First-principles data

Calculations on CsAgCdTe<sub>2</sub> in I-4m2 with r2SCAN+SOC yield a r2SCAN gap with the coupling of 1.29 eV.

Calculations on BaBe(AsO4)F in Cc with r2SCAN+SOC yield a r2SCAN gap with the coupling of 5.47 eV.

With r2SCAN+SOC, we obtain for AuAlTe<sub>2</sub> in Pccm a r2SCAN gap with the coupling of 1.07 eV.

Calculations on KZnInF6 in P-31c with r2SCAN+SOC yield a r2SCAN gap with the coupling of 5.06 eV.

Calculations on RbCuH<sub>2</sub> in Fd-3m with r2SCAN+SOC yield a r2SCAN gap with the coupling of 2.32 eV.

With r2SCAN+SOC, we obtain for K<sub>2</sub>Be<sub>3</sub>Se<sub>4</sub> in P2/c a r2SCAN gap with the coupling of 3.48 eV.

With r2SCAN+SOC, we obtain for C<sub>6</sub>H<sub>9</sub>N<sub>3</sub>S in P-1 a r2SCAN gap with the coupling of 2.87 eV.

Calculations on K2BaCeS4 in Imma with r2SCAN+SOC yield a r2SCAN gap with the coupling of 0.95 eV.

Calculations on K<sub>2</sub>CdTe<sub>2</sub> in Ibam with r2SCAN+SOC yield a r2SCAN gap with the coupling of 2.15 eV.

Calculations on TiP<sub>2</sub>O<sub>7</sub> in P2<sub>1</sub>/c with r2SCAN+SOC yield a r2SCAN gap with the coupling of 3.31 eV.

With r2SCAN+SOC, we obtain for NaCaBr<sub>2</sub>Cl in Cmcm a r2SCAN gap with the coupling of 4.94 eV.

With r2SCAN+SOC, we obtain for Br₆K₂RbTl in R3 a r2SCAN gap with the coupling of 2.15 eV.

Calculations on C<sub>11</sub>H<sub>18</sub>O<sub>4</sub> in P2<sub>1</sub> with r2SCAN+SOC yield a r2SCAN gap with the coupling of 4.93 eV.

With r2SCAN+SOC, we obtain for 4H-ZnS in P6<sub>3</sub>mc a r2SCAN gap with the coupling of 2.72 eV. When it is measured, the band gap is 3.85 eV (4H).

With r2SCAN+SOC, we obtain for Ba<sub>9</sub>Nb<sub>2</sub>(N<sub>3</sub>)N<sub>9</sub> in P-1 a r2SCAN gap with the coupling of 1.52 eV.

Calculations on RbTlWS4 in P21/m with r2SCAN+SOC yield a r2SCAN gap with the coupling of 2.21 eV.

Calculations on C<sub>14</sub>H<sub>12</sub>Cl<sub>3</sub>N<sub>5</sub>Os in C2/c with r2SCAN+SOC yield a r2SCAN gap with the coupling of 1.93 eV.

With r2SCAN+SOC, we obtain for CaLuGaO<sub>4</sub> in Pnma a r2SCAN gap with the coupling of 3.84 eV.

With r2SCAN+SOC, we obtain for AgGeF<sub>5</sub> in C2/c a r2SCAN gap with the coupling of 2.48 eV.

Calculations on Na<sub>2</sub>B<sub>2</sub>O<sub>4</sub>(OH)<sub>4</sub>·6H<sub>2</sub>O in P-1 with r2SCAN+SOC yield a r2SCAN gap with the coupling of 4.85 eV.

With r2SCAN+SOC, we obtain for C<sub>11</sub>H<sub>14</sub>N<sub>2</sub>O<sub>4</sub> in P2<sub>1</sub> a r2SCAN gap with the coupling of 2.13 eV.

Calculations on BaSrCa<sub>2</sub>Se<sub>4</sub> in P2/m with r2SCAN+SOC yield a r2SCAN gap with the coupling of 2.25 eV.

Calculations on C<sub>8</sub>H<sub>5</sub>ClN<sub>4</sub> in P-1 with r2SCAN+SOC yield a r2SCAN gap with the coupling of 2.95 eV.

With r2SCAN+SOC, we obtain for Nb<sub>2</sub>CoIrGe<sub>2</sub> in Pm a r2SCAN gap with the coupling of 0.91 eV.

With r2SCAN+SOC, we obtain for NaTl<sub>2</sub>InI<sub>4</sub> in P2/m a r2SCAN gap with the coupling of 1.45 eV.

Calculations on Na<sub>5</sub>ReN<sub>4</sub> in Pmmn with r2SCAN+SOC yield a r2SCAN gap with the coupling of 2.47 eV.

With r2SCAN+SOC, we obtain for ThTi<sub>2</sub>O<sub>6</sub> in C2/m a r2SCAN gap with the coupling of 3.38 eV.

Calculations on Cs3Ag2ScCl8 in P-3m1 with r2SCAN+SOC yield a r2SCAN gap with the coupling of 3.37 eV.

Calculations on (NH<sub>3</sub>OH)Cl in P2<sub>1</sub>/c with r2SCAN+SOC yield a r2SCAN gap with the coupling of 6.15 eV.

With r2SCAN+SOC, we obtain for LiPaN<sub>2</sub> in I4<sub>1</sub>/amd a r2SCAN gap with the coupling of 1.52 eV.

With r2SCAN+SOC, we obtain for C<sub>8</sub>H<sub>12</sub>N<sub>2</sub>S<sub>2</sub>Zn<sub>2</sub> in Cmc2<sub>1</sub> a r2SCAN gap with the coupling of 3.43 eV.

Calculations on triclinic bikitaite (Li<sub>2</sub>Al<sub>2</sub>Si<sub>4</sub>O<sub>11</sub>(OH)<sub>2</sub>·H<sub>2</sub>O) with r2SCAN+SOC yield a r2SCAN gap with the coupling of 4.93 eV.